Simulation summary

At the SevenNet-0 (machine-learned potential) level, orthorhombic ScAgGa (Immm, No. 71) shows a shear modulus (Hill average) of 21.76 GPa, a Young's modulus (Hill average) of 59.87 GPa, a Poisson's ratio (Hill average) of 0.375, a longitudinal speed of sound in a polycrystal of 4.096 km/s, a transverse speed of sound in a polycrystal of 1.829 km/s and an elastic Debye temperature of 230.5 K. At the SevenNet-l3i5 (machine-learned potential) level, Lu8O8H7F (R3m) shows a shear modulus (Hill average) of 51.33 GPa, a Young's modulus (Hill average) of 135.3 GPa, a highest zone-centre vibration of the computed cell of 1234 cm⁻¹, an energy of mixing from LuOF and LuOH in the R-3m structure of 3.333 meV/atom, a Poisson's ratio (Hill average) of 0.318 and a longitudinal speed of sound in a polycrystal of 4.609 km/s. According to rev-vdW-DF2, GaB5N6 (P-62m) has a shear modulus (Hill average) of 77.98 GPa, a Young's modulus (Hill average) of 194.7 GPa, a highest zone-centre vibration of the computed cell of 1444 cm⁻¹ and a Poisson's ratio (Hill average) of 0.248. According to GGA-PBEsol, triclinic BaVSn2F8 (P-1, No. 2) has a shear modulus (Hill average) of 17.26 GPa, a Young's modulus (Hill average) of 43.11 GPa, a largest spin moment on one atom of 2.218 μB, a Poisson's ratio (Hill average) of 0.249, a longitudinal speed of sound in a polycrystal of 3.208 km/s and a transverse speed of sound in a polycrystal of 1.855 km/s. According to PET-OMat-S (machine-learned potential), LaYZn4Ga4 (Cmmm) has a shear modulus (Hill average) of 34.32 GPa, a Young's modulus (Hill average) of 88.77 GPa, a highest zone-centre vibration of the computed cell of 244.9 cm⁻¹, an energy of mixing from YZn2Ga2 and LaZn2Ga2 in the I4/mmm structure of 3.194 meV/atom, a Poisson's ratio (Hill average) of 0.293 and a longitudinal speed of sound in a polycrystal of 4.220 km/s. At the LDA level, orthorhombic In6P4SbAs (C222, No. 21) shows a shear modulus (Hill average) of 29.55 GPa, a Young's modulus (Hill average) of 76.67 GPa, a highest zone-centre vibration of the computed cell of 325.1 cm⁻¹, an energy of mixing from In3P2As and In3P2Sb in the I-4m2 structure of 2.094 meV/atom, a Poisson's ratio (Hill average) of 0.297 and a Vickers hardness (empirical estimate) of 4.462 GPa. According to PET-OMat-S (machine-learned potential), monoclinic Sc6Te3S2 (C2, No. 5) has a shear modulus (Hill average) of 24.67 GPa, a Young's modulus (Hill average) of 64.47 GPa, a highest zone-centre vibration of the computed cell of 334.9 cm⁻¹, a Poisson's ratio (Hill average) of 0.307, a longitudinal speed of sound in a polycrystal of 4.393 km/s and a transverse speed of sound in a polycrystal of 2.320 km/s. At the PET-OMat-S+D3(BJ) (machine-learned potential) level, triclinic Ga4Te5Se (P1, No. 1) shows a shear modulus (Hill average) of 17.98 GPa, a Young's modulus (Hill average) of 44.69 GPa, a highest zone-centre vibration of the computed cell of 255.1 cm⁻¹, an energy of mixing from Ga2Se3 and Ga2Te3 in the Cc structure of 3.857 meV/atom, a Poisson's ratio (Hill average) of 0.243 and a longitudinal speed of sound in a polycrystal of 3.095 km/s. At the PET-OMAD-S (machine-learned potential) level, trigonal Sr5V4O15 (P-3m1, No. 164) shows a shear modulus (Hill average) of 58.80 GPa, a Young's modulus (Hill average) of 153.2 GPa, an elastic constant C11 of 253.3 GPa, an elastic constant C12 of 86.46 GPa, an elastic constant C13 of 67.25 GPa and an elastic constant C33 of 222.9 GPa. At the GGA-PBEsol level, tetragonal HfTiNiSi2 (I-4m2, No. 119) shows a shear modulus (Hill average) of 48.62 GPa, a Young's modulus (Hill average) of 132.2 GPa, an elastic constant C11 of 203.3 GPa, an elastic constant C12 of 136.6 GPa, an elastic constant C13 of 121.4 GPa and an elastic constant C33 of 255.6 GPa. According to PET-OMat-S (machine-learned potential), monoclinic Al8P5As3 (Cm, No. 8) has a shear modulus (Hill average) of 44.09 GPa, a Young's modulus (Hill average) of 110.8 GPa, a Poisson's ratio (Hill average) of 0.257 and a Vickers hardness (empirical estimate) of 6.658 GPa. According to GGA-PBEsol, triclinic ZnAl2SeTe3 (P1, No. 1) has a shear modulus (Hill average) of 21.37 GPa, a Young's modulus (Hill average) of 53.38 GPa, a Poisson's ratio (Hill average) of 0.249, a longitudinal speed of sound in a polycrystal of 3.630 km/s, a transverse speed of sound in a polycrystal of 2.098 km/s and an elastic Debye temperature of 227.3 K. At the PET-OMAD-S (machine-learned potential) level, tetragonal Pd9Au2Ag (P4/mmm, No. 123) shows a shear modulus (Hill average) of 41.28 GPa, a Young's modulus (Hill average) of 114.5 GPa, an elastic constant C11 of 196.4 GPa, an elastic constant C12 of 152.9 GPa, an elastic constant C13 of 153.7 GPa and an elastic constant C33 of 196.2 GPa. At the PET-OMAD-S (machine-learned potential) level, hexagonal ScPt2Zn (P6_3/mmc, No. 194) shows a shear modulus (Hill average) of 43.75 GPa, a Young's modulus (Hill average) of 119.6 GPa, an elastic constant C11 of 216.1 GPa, an elastic constant C12 of 119.5 GPa, an elastic constant C13 of 110.7 GPa and an elastic constant C33 of 229.0 GPa. At the PET-OMat-S (machine-learned potential) level, rhombohedral CrZrCN (R3m, No. 160) (remark: not the ground state) shows a shear modulus (Hill average) of 134.0 GPa, a Young's modulus (Hill average) of 337.2 GPa, an elastic constant C11 of 427.4 GPa, an elastic constant C12 of 150.3 GPa, an elastic constant C13 of 143.0 GPa and an elastic constant C33 of 367.9 GPa. According to PET-MAD-S 1.6 (machine-learned potential), BeZnGe2As4 (I-4) has a shear modulus (Hill average) of 44.82 GPa, a Young's modulus (Hill average) of 110.2 GPa, an elastic constant C11 of 108.9 GPa, an elastic constant C12 of 46.93 GPa, an elastic constant C13 of 46.85 GPa and an elastic constant C33 of 110.8 GPa. At the GGA-PBEsol level, tetragonal Y2HfGa2 (P4/mbm, No. 127) shows a shear modulus (Hill average) of 53.92 GPa, a Young's modulus (Hill average) of 133.1 GPa, an elastic constant C11 of 146.3 GPa, an elastic constant C12 of 54.83 GPa, an elastic constant C13 of 56.92 GPa and an elastic constant C33 of 124.3 GPa. At the PET-OMat-S (machine-learned potential) level, orthorhombic Zr5Ta3Rh (Imm2, No. 44) shows a shear modulus (Hill average) of 22.00 GPa, a Young's modulus (Hill average) of 62.05 GPa, a highest zone-centre vibration of the computed cell of 190.0 cm⁻¹, an energy of mixing from Zr8Rh and Ta8Rh in the I4/mmm structure of 96.05 meV/atom, a Poisson's ratio (Hill average) of 0.410 and a longitudinal speed of sound in a polycrystal of 3.777 km/s. According to PET-MAD-S 1.6 (machine-learned potential), trigonal Sc3As2S (P-3m1, No. 164) has a shear modulus (Hill average) of 58.60 GPa, a Young's modulus (Hill average) of 143.0 GPa, an elastic constant C11 of 161.6 GPa, an elastic constant C12 of 42.89 GPa, an elastic constant C13 of 53.96 GPa and an elastic constant C33 of 142.5 GPa. According to BEEF-vdW, cubic CsRbV2N4 (F-43m, No. 216) has a shear modulus (Hill average) of 41.56 GPa, a Young's modulus (Hill average) of 109.5 GPa, an elastic constant C11 of 136.2 GPa, an elastic constant C12 of 82.19 GPa, an elastic constant C44 of 55.48 GPa and a Poisson's ratio (Hill average) of 0.318. According to PET-OMat-S+D3(BJ) (machine-learned potential), cubic CsRbCa2H6 (Fm-3m, No. 225) has a shear modulus (Hill average) of 21.21 GPa, a Young's modulus (Hill average) of 49.70 GPa, a highest zone-centre vibration of the computed cell of 1298 cm⁻¹, an energy of mixing from RbCaH3 and CsCaH3 in the Pm-3m structure of 0.919 meV/atom, a Poisson's ratio (Hill average) of 0.172 and a longitudinal speed of sound in a polycrystal of 4.422 km/s. At the MACE-MPA-0 (machine-learned potential) level, Ti3Mo2Co (P4/mmm) shows a shear modulus (Hill average) of 29.35 GPa, a Young's modulus (Hill average) of 82.60 GPa, an elastic constant C11 of 206.2 GPa, an elastic constant C12 of 116.1 GPa, an elastic constant C13 of 112.9 GPa and an elastic constant C33 of 243.7 GPa. According to SevenNet-l3i5 (machine-learned potential), tetragonal LaYO2Te (I4mm, No. 107) has a shear modulus (Hill average) of 24.98 GPa, a Young's modulus (Hill average) of 66.33 GPa, an elastic constant C11 of 138.2 GPa, an elastic constant C12 of 49.19 GPa, an elastic constant C13 of 32.29 GPa and an elastic constant C33 of 90.94 GPa. At the PET-OMAD-S (machine-learned potential) level, hexagonal CaLaRh4In2 (P-6m2, No. 187) shows a shear modulus (Hill average) of 25.41 GPa, a Young's modulus (Hill average) of 68.81 GPa, an elastic constant C11 of 141.4 GPa, an elastic constant C12 of 83.11 GPa, an elastic constant C13 of 57.44 GPa and an elastic constant C33 of 78.89 GPa. According to MACE-MPA-0 (machine-learned potential), monoclinic Ba2RuO2Se2 (C2/m, No. 12) has a shear modulus (Hill average) of 21.78 GPa, a Young's modulus (Hill average) of 56.51 GPa and a Poisson's ratio (Hill average) of 0.297. At the MACE-MPA-0 (machine-learned potential) level, tetragonal Pt4Ni5PdCu2 (I4mm, No. 107) shows a shear modulus (Hill average) of 79.55 GPa, a Young's modulus (Hill average) of 210.7 GPa, a highest zone-centre vibration of the computed cell of 234.7 cm⁻¹, an energy of mixing from Pt2Pd3Cu and Pt2Ni3Cu in the P4/mmm structure of -2.994 meV/atom, a Poisson's ratio (Hill average) of 0.324 and a longitudinal speed of sound in a polycrystal of 4.718 km/s. At the PET-OMat-S (machine-learned potential) level, monoclinic Cu3Ag3Sn2Sb2 (Pm, No. 6) shows a shear modulus (Hill average) of 16.43 GPa, a Young's modulus (Hill average) of 45.82 GPa, a highest zone-centre vibration of the computed cell of 169.7 cm⁻¹, a Poisson's ratio (Hill average) of 0.395, a longitudinal speed of sound in a polycrystal of 3.380 km/s and a transverse speed of sound in a polycrystal of 1.411 km/s. At the Stillinger-Weber (force field) level, triclinic HgCd2SSe2 (P1, No. 1) shows a shear modulus (Hill average) of 29.21 GPa, a Young's modulus (Hill average) of 74.66 GPa, a Poisson's ratio (Hill average) of 0.278, a longitudinal speed of sound in a polycrystal of 3.868 km/s, a transverse speed of sound in a polycrystal of 2.145 km/s and an elastic Debye temperature of 237.7 K. At the PET-OMAD-S (machine-learned potential) level, orthorhombic NbW6Mo5 (Immm, No. 71) shows a shear modulus (Hill average) of 102.4 GPa, a Young's modulus (Hill average) of 272.6 GPa, a Poisson's ratio (Hill average) of 0.331, a longitudinal speed of sound in a polycrystal of 5.236 km/s, a transverse speed of sound in a polycrystal of 2.631 km/s and an elastic Debye temperature of 351.0 K. At the PET-OMAD-S (machine-learned potential) level, Ca2MoO5 (C2) shows a shear modulus (Hill average) of 29.73 GPa, a Young's modulus (Hill average) of 79.22 GPa, a Poisson's ratio (Hill average) of 0.332, a longitudinal speed of sound in a polycrystal of 5.740 km/s, a transverse speed of sound in a polycrystal of 2.876 km/s and an elastic Debye temperature of 391.3 K. According to GGA-PBEsol, rhombohedral SrCaPI (R3m, No. 160) has a shear modulus (Hill average) of 20.92 GPa, a Young's modulus (Hill average) of 52.09 GPa, an elastic constant C11 of 68.86 GPa and an elastic constant C12 of 19.85 GPa. At the PET-MAD-S 1.6 (machine-learned potential) level, monoclinic Sc3AsS (P2_1/m, No. 11) shows a shear modulus (Hill average) of 55.56 GPa, a Young's modulus (Hill average) of 134.8 GPa, a highest zone-centre vibration of the computed cell of 360.4 cm⁻¹, a Poisson's ratio (Hill average) of 0.213, a longitudinal speed of sound in a polycrystal of 6.218 km/s and a transverse speed of sound in a polycrystal of 3.753 km/s.